Calculated properties

We ran LDA on a (1 0 0)-oriented surface of TiCs<sub>2</sub>ClBr<sub>5</sub> in I4mm, No. 107 (7.5 Å thick) and found that its theoretical minimum vertical band gap is 1.726 eV. We ran HSE06 on a (11-20)-oriented surface of SnScO<sub>2</sub> in R-3m, No. 166 (6.4 Å thick) and found that its ionization energy is 3.87 eV.